DFT results

PET-MAD-S 1.6 (machine-learned potential) gives cubic LiIn₂Ge in #225 a formation energy per atom of 0.00 eV per atom.
PET-MAD-S 1.6 (machine-learned potential) gives B1 TiC a formation energy per atom of -1.05 eV per atom. As measured, it has a formation enthalpy of -43.85 kcal/mol, or -0.9508 eV/atom (cubic).
PBEsol gives tetragonal ZrNbC₂ in #129 (periodic 2/2 multilayer) a formation energy per atom of -0.77 eV per atom.
PET-MAD-S 1.6 (machine-learned potential) gives tetragonal InPS₄ in #82 a formation energy per atom of -0.53 eV per atom.
PET-OMAD-S (machine-learned potential) predicts that cubic NbRh₃ in #221 has a formation energy per atom of -0.55 eV per atom.
PET-OMAD-S (machine-learned potential) gives B2 LuMg in #221 a formation energy per atom of -0.03 eV per atom.
PBEsol gives AlB2-type ScB2 in P6/mmm a formation energy per atom of -0.89 eV per atom. Measurements on ScB2 (P6/mmm) find a formation enthalpy of -307 kJ/mol (AlB2 type, solution calorimetry).
PET-MAD-S 1.6 (machine-learned potential) predicts that cubic Mg₂Cd in #225 has a formation energy per atom of 0.06 eV per atom.